When beta-quartz silica (at 9 GPa) is calculated with PBE (remark: doubtful: it includes the strain energy of another functional's geometry), the ΔH relative to P3121 is 81.70 meV/atom.

We ran PBE on AlSbO4 (I-4) (at 1.5 GPa) and found that its ΔH relative to P3121 is 32.55 meV/atom.

When selenium (Se) (#26) (at 1.5 GPa) is calculated with PBE+D2 (remark: doubtful: it includes the strain energy of another functional's geometry), the ΔH relative to P3121 is 94.14 meV/atom.